Computed values

When MgYRh4Sb2 in R-3m, rhombohedral is calculated with PBEsol, the bulk modulus is 131 GPa.
We ran SG4 on the (10-10) face of MgIn2 in P-62m, hexagonal (4.8-Å-thick slab) (remark: doubtful: it includes the strain energy of another functional's geometry) and found that its surface energy per unit area is 0.67 J/m2.
We ran LAK on Ge on the N site (5-fold site) in CsLi2H6N3 in Cmcm, orthorhombic (substituted fraction x = 1/12) and found that its calculated largest spacing between adjacent energy levels near the Fermi level is 1.632 eV and its calculated energy of the lowest unoccupied state relative to the highest occupied state is 1.632 eV.
We ran EV93 on YInSe2 in R3m, rhombohedral and found that its hole effective mass (harmonic mean over directions) is 0.269 m_0.
We ran LDA on the (0001) face of IrAl3 in P6_3/mmc, hexagonal (15.5-Å-thick slab) and found that its electronic DOS in a window of about ±0.2 eV centered on the Fermi energy is 0.485 states/eV per atom.
When a neutral Sr vacancy (site 1 of 2) in Sr4MoAlO8 in Cmmm (28-atom cell) is calculated with r²SCAN (remark: doubtful: differences from other cells or methods may come from unequal k-meshes, smearings or other settings), the largest atomic spin magnetic moment is 0.000 Bohr magnetons.
When the (001) face of Ta6Cr5Mn in Immm, orthorhombic (6.5-Å-thick slab) is calculated with HSE06, the magnetic moment is 0.93 Bohr magnetons per atom.
When Hf on the Zr site (15-fold site) in Zr5Ge3 in P6_3/mcm, hexagonal (substituted fraction x = 1/20) is calculated with HSE06, the electronic DOS in a window of about ±0.4 eV centered on the Fermi energy is 0.384 states/eV per atom.
When Sc8TiC6 in P1, triclinic (two widely spaced dopants) is calculated with r²SCAN, the electronic DOS in a window of about ±0.4 eV centered on the Fermi energy is 0.633 states/eV per atom.
When O on the N site in Ba2RhAgN in P4/mmm, tetragonal (substituted fraction x = 1/6) is calculated with r²SCAN+rVV10, the substitution energy E_sub is -2.53 eV.
We ran vdW-DF2 on the (001) face of LuBiO4 in P2/c, monoclinic (8.1-Å-thick slab) and found that its IP is 7.59 eV.
We ran r²SCAN on neutral N in an interstitial position in Hf5Cu3 in P4/mmm, tetragonal (32-atom supercell, Hf-rich conditions) (remark: doubtful) and found that its E_f is -2.63 eV.